Simulation summary

According to r2SCAN, Mo$_6$AgKS$_6$ (P$\bar{6}$) has a mass density of 5.13 g/cm³, an E$_{coh}$ per atom of 4.67 eV per atom and a DOS at the Fermi level of 0.009 per eV per atom. According to r2SCAN, Al8Si15As9 (P3m1) has a mass density of 3.14 g/cm³ and a DOS at the Fermi level of 0.03 per eV per atom. At the r2SCAN level, Ti$_2$Rb$_2$Cs$_4$O$_7$ (P2$_1$/c) shows a mass density of 4.36 g/cm³, a formation energy ΔE$_{cp}$ relative to the most competing phases of -2 meV/atom and an E$_{coh}$ per atom of 4.63 eV per atom. At the r²SCAN+rVV10 level, Rb$_4$Hf$_2$O$_2$F$_{10}$ (Pnnm) shows a mass density of 5.43 g/cm³, a formation energy ΔE$_{cp}$ relative to the most competing phases of 28 meV/atom and an E$_{coh}$ per atom of 5.17 eV per atom. At the r2SCAN level, PaOs2 (P63/mmc) shows a mass density of 18.88 g/cm³, a formation energy ΔE$_{cp}$ relative to the most competing phases of 28 meV/atom, an E$_{coh}$ per atom of 7.84 eV per atom and a DOS at the Fermi level of 1.29 per eV per atom. According to r2SCAN, C$_{14}$H$_3$F$_4$ (P$\bar{6}$) has a mass density of 1.96 g/cm³, a formation energy ΔE$_{cp}$ relative to the most competing phases of 49 meV/atom, an E$_{coh}$ per atom of 6.12 eV per atom and a DOS at the Fermi level of 0.07 per eV per atom. According to r²SCAN+rVV10, BaMnSnBi (I4/mmm) has a mass density of 6.81 g/cm³, a formation energy ΔE$_{cp}$ relative to the most competing phases of 81 meV/atom, an E$_{coh}$ per atom of 3.46 eV per atom and a DOS at the Fermi level of 0.32 per eV per atom. According to r²SCAN+D4, Hf$_2$C (R$\bar{3}$m) has a mass density of 12.56 g/cm³ and a DOS at the Fermi level of 0.646 per eV per atom. According to r²SCAN+rVV10, MgZnC$_2$N$_4$ (I$\bar{4}$2d) has a mass density of 2.66 g/cm³, a formation energy ΔE$_{cp}$ relative to the most competing phases of 68 meV/atom and an E$_{coh}$ per atom of 5.17 eV per atom. According to r2SCAN, Y$_3$Sb$_5$O$_{12}$ (I$\bar{4}$3m) has a mass density of 5.65 g/cm³, a formation energy ΔE$_{cp}$ relative to the most competing phases of -42 meV/atom and an E$_{coh}$ per atom of 5.37 eV per atom. According to r²SCAN+rVV10, Zn$_3$CdSb$_2$Te$_3$ (P222$_1$) has a mass density of 5.55 g/cm³, a formation energy ΔE$_{cp}$ relative to the most competing phases of 52 meV/atom and an E$_{coh}$ per atom of 2.49 eV per atom. At the r2SCAN level, B$_6$N (R$\bar{3}$m) shows a mass density of 2.52 g/cm³, a formation energy ΔE$_{cp}$ relative to the most competing phases of 25 meV/atom and an E$_{coh}$ per atom of 6.33 eV per atom. According to r²SCAN+D4, hexagonal Sb$_2$Te has a mass density of 6.41 g/cm³, a formation energy ΔE$_{cp}$ relative to the most competing phases of 7 meV/atom and a DOS at the Fermi level of 0.05 per eV per atom. According to r2SCAN, Bi$_3$Y$_2$Te (P4mm) has a mass density of 8.51 g/cm³, a formation energy ΔE$_{cp}$ relative to the most competing phases of 128 meV/atom, an E$_{coh}$ per atom of 3.74 eV per atom and a DOS at the Fermi level of 0.66 per eV per atom. According to r2SCAN, OsRuW (Cmcm) has a mass density of 18.17 g/cm³, a formation energy ΔE$_{cp}$ relative to the most competing phases of 40 meV/atom, an E$_{coh}$ per atom of 7.47 eV per atom and a DOS at the Fermi level of 0.72 per eV per atom. According to r2SCAN, Ba$_2$KSb$_2$O$_7$ (I4/mmm) has a mass density of 6.02 g/cm³, a formation energy ΔE$_{cp}$ relative to the most competing phases of 78 meV/atom, an E$_{coh}$ per atom of 4.63 eV per atom and a DOS at the Fermi level of 0.09 per eV per atom. According to r²SCAN+rVV10, Ag$_2$Ba$_3$Li$_2$KPo$_2$Te$_6$ (Cmm2) has a mass density of 6.17 g/cm³, a formation energy ΔE$_{cp}$ relative to the most competing phases of 13 meV/atom, an E$_{coh}$ per atom of 3.49 eV per atom and a DOS at the Fermi level of 0.10 per eV per atom. According to r2SCAN, Hf3Ti2PbB8 (P-6m2) has a mass density of 9.92 g/cm³, a formation energy ΔE$_{cp}$ relative to the most competing phases of 47 meV/atom, an E$_{coh}$ per atom of 6.69 eV per atom and a DOS at the Fermi level of 0.14 per eV per atom. According to r2SCAN, BiInNi$_2$ZrTh (Fdd2) has a mass density of 9.65 g/cm³, a formation energy ΔE$_{cp}$ relative to the most competing phases of 65 meV/atom and an E$_{coh}$ per atom of 4.81 eV per atom. At the r²SCAN+rVV10 level, RbTiO$_{10}$N$_3$ (P2$_1$) shows a mass density of 2.71 g/cm³, a formation energy ΔE$_{cp}$ relative to the most competing phases of 6 meV/atom and an E$_{coh}$ per atom of 4.40 eV per atom. According to r2SCAN, BeMoO4 (I-4) has a mass density of 2.45 g/cm³, a formation energy ΔE$_{cp}$ relative to the most competing phases of 13 meV/atom and an E$_{coh}$ per atom of 5.82 eV per atom. At the r²SCAN+rVV10 level, BeZn$_2$Se$_3$ (Imm2) shows a mass density of 5.08 g/cm³, a formation energy ΔE$_{cp}$ relative to the most competing phases of 13 meV/atom and an E$_{coh}$ per atom of 3.41 eV per atom. According to r2SCAN, SnSiO4 (Cmcm) has a mass density of 4.96 g/cm³, a formation energy ΔE$_{cp}$ relative to the most competing phases of 118 meV/atom and an E$_{coh}$ per atom of 5.54 eV per atom. At the r2SCAN level, pentaniobium trisilicide (Nb$_5$Si$_3$) (I4/mcm) shows a mass density of 7.13 g/cm³, a formation energy ΔE$_{cp}$ relative to the most competing phases of 45 meV/atom, an E$_{coh}$ per atom of 6.45 eV per atom and a DOS at the Fermi level of 0.47 per eV per atom. Experimentally, it has a density of 7.16 g/cm³. According to r2SCAN, Re$_2$KCs$_3$N$_6$ (Cmc2$_1$) has a mass density of 5.35 g/cm³, a formation energy ΔE$_{cp}$ relative to the most competing phases of 9 meV/atom and an E$_{coh}$ per atom of 4.37 eV per atom. At the r²SCAN+rVV10 level, SnZnCs$_2$Te$_4$ (C2/c) shows a mass density of 4.89 g/cm³, a formation energy ΔE$_{cp}$ relative to the most competing phases of -10 meV/atom and an E$_{coh}$ per atom of 2.90 eV per atom. At the rev-vdW-DF2 level, CsAuBr3 (Pm-3m) shows a mass density of 6.02 g/cm³, a formation energy ΔE$_{cp}$ relative to the most competing phases of 31 meV/atom and a DOS at the Fermi level of 0.20 per eV per atom. According to r2SCAN, Zn$_2$Pt$_4$Ca$_2$Sr$_3$P$_6$ (P$\bar{3}$m1) has a mass density of 6.76 g/cm³, a formation energy ΔE$_{cp}$ relative to the most competing phases of 24 meV/atom, an E$_{coh}$ per atom of 4.39 eV per atom and a DOS at the Fermi level of 0.33 per eV per atom. According to PBEsol, InSnS2 (R-3m) has a mass density of 5.44 g/cm³ and a DOS at the Fermi level of 0.49 per eV per atom. According to r2SCAN, tetragonal cerium dicarbide (I4/mmm) has a mass density of 5.87 g/cm³, a formation energy ΔE$_{cp}$ relative to the most competing phases of -1 meV/atom, an E$_{coh}$ per atom of 6.71 eV per atom and a DOS at the Fermi level of 0.66 per eV per atom. Experimentally, CeC2 (I4/mmm) has a density of 5.59 g/cm³ (CaC2 type). At the r²SCAN+rVV10 level, HgCdS2 (I-42d) shows a mass density of 6.20 g/cm³, a formation energy ΔE$_{cp}$ relative to the most competing phases of 26 meV/atom and an E$_{coh}$ per atom of 2.53 eV per atom. According to r2SCAN, CsBa7Ta4Nb4O24 (P4mm) has a mass density of 7.75 g/cm³, a formation energy ΔE$_{cp}$ relative to the most competing phases of 31 meV/atom, an E$_{coh}$ per atom of 6.61 eV per atom and a DOS at the Fermi level of 0.26 per eV per atom.